Calculated properties

peroxide defect (q = +2) formed by hole self-trapping in amorphous In-Zn oxide with In:Zn = 1:5, on atoms within a few Å of an O site at the top of the valence band, originally bonded to Zn at 1.90 Å, Zn at 1.98 Å, Zn at 1.98 Å, Zn at 2.18 Å, Zn at 2.29 Å, Fermi level at the conduction band minimum, against the perfect film / HISS (remark: a learned potential made the glass; not checked against measurements, and a related check on crystals missed; one site in one model) / formation energy (charge +2) 3.63 eV
BBB adsorbed on Al-terminated Al3Ti(110) / optB88-vdW//rev-vdW-DF2 (remark: the same calculation in rev-vdW-DF2 missed its lab check; the surface itself rearranges) / formation energy (against BH3(g) and H2(g)) -1.67 eV
V_O defect in the interface region of a-ZrO2 on a-Al2O3, distance to interface 2 = 1.7 Å, in a-ZrO2, neighbors 1 × Al, 2 × Zr, EF − E_VBM(a-ZrO2) = 0, μ from the O2 molecule / HISS (remark: one site in one model; not checked against measurements) / formation energy (charge 0) 7.13 eV
SiBrN(CH3)2(ads) on TaSi2(10-12) with Si termination / r²SCAN+rVV10//rev-vdW-DF2 (remark: the same calculation in rev-vdW-DF2 missed its lab check) / formation energy (against CH4(g), NH3(g), SiH4(g), HBr(g) and H2(g)) -0.67 eV
CH3C(CH)OH adsorbed on Co/Si-terminated CoSi2(110) / rev-vdW-DF2 (remark: this method missed its lab check) / formation energy (against CH4(g), H2O(g) and H2(g)) 2.48 eV
CCCCC adsorbed on RhAl(110) exposing both Al and Rh atoms / rev-vdW-DF2 (remark: this method missed its lab check) / formation energy (against CH4(g) and H2(g)) 9.87 eV
an O vacancy near the interface of amorphous HfO2 on amorphous InGa3Zn2O8, 6.3 Å into the amorphous InGa3Zn2O8 from interface 1, at a site bonded to 2 Ga + 1 In, Fermi level at the VBM of amorphous InGa3Zn2O8, against O2 molecules / DFT-r2SCAN (remark: one site in one model; not checked against measurements) / formation energy (charge +1) 3.30 eV / formation energy (charge 0) 3.89 eV
Cl_O defect in a-In-Ga-Zn-O with a cation ratio of In:Ga:Zn = 3:2:1, site-averaged, Fermi level at the conduction band minimum (n-type limit), ½Cl2 and ½O2 references / DD-PBE0 (remark: a learned potential made the glass; not checked against measurements) / formation energy (charge +1) 2.11 eV
incoming O atom adsorbed on Mo(110) with 10.7 F per nm² already on the surface, in-plane cell area 1.12 nm² / r²SCAN+rVV10//rev-vdW-DF2 (remark: the same calculation in rev-vdW-DF2 missed its lab check on clean surfaces; the layer has a lower arrangement that the search missed) / formation energy (against H2O(g) and H2(g)) -1.75 eV / change in adsorption energy from the clean surface (positive if weaker) 0.17 eV
atomic Si adsorbed on Si-terminated C49-TiSi2(021) (axes a < c < b) / rev-vdW-DF2 (remark: this method missed its lab check) / formation energy (against SiH4(g) and H2(g)) -0.23 eV
one added water molecule (whole or as two hydroxyls) in amorphous Ga-Zn oxide (Ga:Zn = 2:1), at a site beside a void where it rests at charge 0 as two hydroxyls, with O bonded to Zn at 2.03 Å, Zn at 2.10 Å, Zn at 2.11 Å, and O bonded to Ga at 1.88 Å, Zn at 2.09 Å, Fermi level at the conduction band minimum, against water vapour / DFT-HSE06 (remark: a learned potential made the glass; not checked against measurements, and a related check on crystals missed; without dispersion; one site in one model) / formation energy (charge 0) -0.58 eV
interstitial O in amorphous InGaZnO4, at a site where it rests at charge 0 as a peroxide ion, with O bonded to Ga at 1.95 Å, Ga at 2.16 Å, and O bonded to Zn at 1.99 Å, Ga at 2.03 Å, Fermi level at the conduction band minimum, against ½O2 / DFT-r2SCAN (remark: a learned potential made the glass; not checked against measurements, and a related check on crystals missed; one site in one model) / formation energy (charge 0) 0.28 eV
CH3N(CH2)CH3 adsorbed on IrAl(110) exposing both Al and Ir atoms / rev-vdW-DF2 (remark: this method missed its lab check) / formation energy (against CH4(g), NH3(g) and H2(g)) 1.83 eV
NH2 on the (111) surface of copper / RPBE//rev-vdW-DF2 (remark: the same calculation in rev-vdW-DF2 missed its lab check) / formation energy (against NH3(g) and H2(g)) 0.58 eV
an interstitial N2 molecule in amorphous In-Zn oxide (In:Zn = 1:2), at a site beside a void where it rests at charge 0 as an N2 molecule, with N bonded to no metal, and N bonded to no metal, Fermi level at the conduction band minimum, against N2 gas / HISS (remark: a learned potential made the glass; not checked against measurements; without dispersion; one site in one model) / formation energy (charge 0) 1.00 eV
CCHCHCCHCHCHCO adsorbed on Rh(211) / rev-vdW-DF2 (remark: this method missed its lab check) / formation energy (against CH4(g), H2O(g) and H2(g)) 7.53 eV
O_i in a-In-Zn-O (In:Zn = 1:1), at a site where it rests at charge 0 as a peroxide ion, with O bonded to Zn at 2.04 Å, In at 2.19 Å, In at 2.21 Å, and O bonded to Zn at 2.16 Å, In at 2.23 Å, Fermi level at the conduction band minimum, against ½O2 / HISS (remark: a learned potential made the glass; not checked against measurements, and a related check on crystals missed; a single hole may be bound too weakly; one site in one model) / formation energy (charge -1) -0.12 eV
c-C(CHC)CH(O)CHCCHCH/Ru(10-11) / RPBE//rev-vdW-DF2 (remark: the same calculation in rev-vdW-DF2 missed its lab check) / formation energy (against CH4(g), H2O(g) and H2(g)) 10.25 eV
interstitial fluorine in amorphous Ga2O3, site of a twofold-coordinated fluoride anion at charge -1, F–Ga distances of 2.01 and 2.02 Å, Fermi energy at the conduction band edge, with respect to ½F2 / HISS (remark: a learned potential made the glass; not checked against measurements; one site in one model) / formation energy (charge -1) -4.53 eV
CH2CCHCCH2 adsorbed on Al/Ni-terminated NiAl(110) / rev-vdW-DF2 (remark: this method missed its lab check) / formation energy (against CH4(g) and H2(g)) 5.79 eV
interstitial F in amorphous In-Ga-Zn oxide (In:Ga:Zn = 2:1:2), at a site where it rests at charge -1 as a fluoride ion, with F bonded to Zn at 2.06 Å, Zn at 2.09 Å, In at 2.37 Å, Fermi level at the conduction band minimum, against ½F2 / DFT-HSE06 (remark: a learned potential made the glass; not checked against measurements; one site in one model) / formation energy (charge -1) -2.84 eV
CH3N(CH)CH2CN(CH3)CH3 on the (0001) surface of cobalt / optB88-vdW//rev-vdW-DF2 (remark: the same calculation in rev-vdW-DF2 missed its lab check) / formation energy (against CH4(g), NH3(g) and H2(g)) 5.85 eV
Ta(CH3C(CH2)CH3)Br4 adsorbed on Al-terminated Al3Ta(110) / RPBE//rev-vdW-DF2 (remark: the same calculation in rev-vdW-DF2 missed its lab check) / formation energy (against Ta(s), HBr(g), CH4(g) and H2(g)) 0.71 eV
O_i in a-Ga-Zn-O (Ga:Zn = 1:1), εF at the CBM, chemical potential from ½O2, site with a peroxo group for q = 0, binding Ga (1.88 Å) and Zn (1.99 Å) through one O, and two Zn (1.98, 1.98 Å) through the other / DFT-HSE06 (remark: a learned potential made the glass; not checked against measurements, and a related check on crystals missed; one site in one model) / formation energy (charge 0) 1.01 eV / formation energy (charge -2) -0.97 eV
Ta(HN(CH3)2)N adsorbed on N-terminated ε-TaN(10-11) / r²SCAN+rVV10//rev-vdW-DF2 (remark: the same calculation in rev-vdW-DF2 missed its lab check) / formation energy (against Ta(s), CH4(g), NH3(g) and H2(g)) -0.17 eV
atomic Si adsorbed on Si/Ti-terminated Ti5Si3(0001) / optB88-vdW//rev-vdW-DF2 (remark: the same calculation in rev-vdW-DF2 missed its lab check; the program warned about an electronic state) / formation energy (against SiH4(g) and H2(g)) -0.36 eV
interstitial O atom in the vicinity of the a-Al2O3/a-InGaZn4O7 interface, on the a-Al2O3 side, 5.4 Å from interface 2, bonds: 1 O at charge +2, 4 Al at charge -2, Fermi level at the valence band maximum of a-InGaZn4O7, chemical potential from O2 molecules / DFT-HSE06 (remark: one site in one model; the defect moves or rebonds away from this site; not checked against measurements) / formation energy (charge 0) 0.86 eV
O_i in a-In-Ga-O (In:Ga = 1:2), site geometry at q = 0: peroxide, O(1)–Ga 1.90, 2.05 Å, O(2)–Ga 1.97, 2.01 Å, EF = EC, ½O2 reference / DD-PBE0 (remark: a learned potential made the glass; not checked against measurements, and a related check on crystals missed; one site in one model; includes a lasting rearrangement of the glass) / formation energy (charge 0) 1.30 eV
CH3CH(CH3)NC(CH3)NC(CH2)CH3 adsorbed on Ni-terminated δ-Ni2Si(100) (axes b < a < c) / RPBE//rev-vdW-DF2 (remark: the same calculation in rev-vdW-DF2 missed its lab check) / formation energy (against CH4(g), NH3(g) and H2(g)) 9.06 eV
Al(N(CH3)2)Br on the Al/Sc-terminated Al3Sc(111) surface / rev-vdW-DF2 (remark: this method missed its lab check) / formation energy (against Al(s), HBr(g), CH4(g), NH3(g) and H2(g)) -0.92 eV
Ir(cyclo[CCHCHCHCH])(cod) adsorbed on Ir(211), cod: 1,5-cyclooctadiene / rev-vdW-DF2 (remark: this method missed its lab check; some starts fell apart, so it may be short-lived) / formation energy (against Ir(s), CH4(g) and H2(g)) 9.64 eV
interstitial O in amorphous In-Ga oxide (In:Ga = 3:1), at a site where it rests at charge 0 as a peroxide ion, with O bonded to In at 2.11 Å, In at 2.13 Å, and O bonded to In at 2.12 Å, Ga at 2.14 Å, Fermi level at the conduction band minimum, against ½O2 / DFT-HSE06 (remark: a learned potential made the glass; not checked against measurements, and a related check on crystals missed; one site in one model; includes a lasting rearrangement of the glass) / formation energy (charge 0) 1.12 eV